Compound, Symmetry, Theory, E_form [eV/atom]
NaFe5O8, P4332, r²SCAN+U, -1.73